## monoclinic Al2Ga3ScN6 (space group Cm, monoclinic)
r2SCAN results
volume: 12 Å³/atom

## tetragonal Al2NiCo (space group P4/mmm, tetragonal)
PBEsol results
volume: 11 Å³/atom